ωB97X-D3(BJ) gives the gas-phase abstraction pathway from GeH4 + O to GeH3 + OH a reacting Ge-H bond length in reactant 1 of 1.53 Å, a Mayer bond order of the first reactant's reacting germanium–hydrogen bond of 0.96 and a first reactant's Hirshfeld charge on germanium of 0.24 e.